Calculated properties

formula; symmetry; system; theory; remark; result; lab value
C₁₂H₁₂N₂Te₂; P1̄; at 2 GPa; HISS; -; "theoretical direct band gap 2.170 eV; directionally averaged hole effective mass (harmonic mean) 0.920 m_0"; -
ordered PbCd₀.₅Hg₀.₅Se₂; P3m1; -; HSE; -; theoretical direct band gap 1.179 eV; -
cadmium metaborate; I4/m; -; HSE; -; "theoretical direct band gap 5.231 eV; directionally averaged hole effective mass (harmonic mean) 1.571 m_0"; -
PtSnTiS₆; P3m1; +1.6% (0001) biaxial strain; r2SCAN+rVV10; -; theoretical direct band gap 0.506 eV; -
cubic BaTiO3; Pm-3m; +3% shear strain between [001] and [110]; PBEsol0; -; theoretical direct band gap 3.778 eV; unstrained BaTiO3 (Pm-3m): band gap 3.41 eV (thermal gap from high-temperature equilibrium conductivity (above 600 C), conductivity minimum vs PO2)
Ti3Pd3Ge2Si; Imm2; -; optB88-vdW; -; theoretical direct band gap 0.862 eV; -
TlAgNaPO₄; I4̄; constrained to the KNaTlPO₄ lattice; HSE; -; "theoretical direct band gap 3.981 eV; directionally averaged hole effective mass (harmonic mean) 1.933 m_0"; -
ordered In₀.₂₅Sc₀.₇₅N; R3m; +2.4% (0001) biaxial strain; evGW0@r2SCAN; -; theoretical direct band gap 2.543 eV; -
FeN3O3Br; P63mc; -; EV93; -; theoretical direct band gap 1.443 eV; -
NiBaSe₃; P6₃/mmc; -; HISS; doubtful; theoretical direct band gap 0.396 eV; -
ε-bismuth(III) oxide; Pccn; -1% [100] uniaxial strain; HSE; -; "theoretical direct band gap 3.305 eV; median optical transition energy 7.058 eV"; unstrained Bi2O3 (β, tetragonal, P-421c): band gap 2.58 eV
TiCaSrO₄; Cmcm; -; LDA; -; theoretical direct band gap 1.919 eV; -
Ac₂SH₄; R3̄m; -; DSH; -; theoretical direct band gap 3.957 eV; -
NpNa₅O₆; C2/m; +2.25% biaxial strain in (100), no Poisson relaxation; r²SCAN; -; theoretical direct band gap 1.485 eV; -
Pt₂TiS₃Se₃; P3m1; -; HSE06+D3(BJ); doubtful; theoretical direct band gap 0.816 eV; -
HfSc₂MgN₄; P2/m; -; HSE; -; theoretical direct band gap 0.750 eV; -